r²SCAN predicts that a freestanding (11$\bar{2}$0) thin film (t = 0.41 nm) of ruthenium metal [P6$_{3}$/mmc] ([1$\bar{1}$00] transport, 3 ML slab, 300 K) (remark: not checked against measurements; magnetic here, unlike the bulk, perhaps spuriously; functionals differ widely on its moments; very sensitive to the Fermi level) has a ballistic conductance per width of 3.34 G₀/nm, a ballistic conductance per cross-sectional area of 0.637 ×10¹⁵ S/m², a ratio to the bulk's ballistic conductance per area of 0.453, a ratio to the bulk's conductivity (at the same constant relaxation time) of 0.273 and a share of the ballistic conductance in the better-conducting spin channel of 50 %.